Formula & Symmetry & System & Functional & Result \\
\hline
Mn4VFeSi2N2 & I422 & - & TASK & net moment 1.18 μB per atom \\
FeTi2Si2 (iron titanium silicide) & P4/mbm, #127 & +0.5% biaxial strain in the (100) plane & DFT (PBEsol) & volume 13.7 Å³ per atom \\
FeRh4AuGa2 & P4/mmm & - & DFT-LDA & net moment 0.57 μB per atom \\
Sc4AuHgC2 & P-6m2 & - & PET-OMAD-S (machine-learned potential) & bulk modulus 90 GPa \\
C2H7NS & Cc, #9 & - & r2SCAN+rVV10 & energy of formation -0.22 eV per atom \\
Pt3NiTe8 (platinum nickel telluride) & R-3m, #166 & on the lattice of Pt3NiSe8 & rev-vdW-DF2 & theoretical band gap 0.00 eV \\
Zr2BAs & Cmcm, #63 & - & r2SCAN meta-GGA & bulk modulus 127 GPa \\
Mn3Fe2Co2 & Fmmm & at 3 GPa & r2SCAN meta-GGA & longest distance from Fe to its first shell of neighbours 2.960 Å; change in volume -2.115 % \\